InMoO₄ (space group Cmmm) by DFT (r2SCAN) -> average volume per atom 12 Å³/atom
Cu₂MgS₄Si (space group Pmn2₁) by strained cells' levels (r2SCAN, without spin-orbit coupling) -> electron deformation potential 5.1 eV
orthorhombic bismuth selenide (space group Pnma), (100) surface by r2SCAN+rVV10 -> surface energy 0.2 J/m^2
epsilon-Cu₁₅Si₄ by Meep, on r2SCAN -> wire grid polarizer contrast ratio at 248 nm 21.7 dB, transmittance of the wire-grid polariser at a wavelength of 248 nm 44 %